Simulation summary

crystal	symmetry	case	method	density of electronic states g(E) within roughly 0.2 eV on either side of the Fermi level [states/eV per atom]
TaAlSi	P3212	(0001) surface, slab thickness = 11.2 Å	PBEsol	0.510